Simulation summary

According to HSE06, Na2C2O4 in P21/c has a calculated direct band gap of 5.20 eV.
According to r2SCAN, BiSi2BO4(BO3)2 in C2 has a calculated direct band gap of 3.73 eV.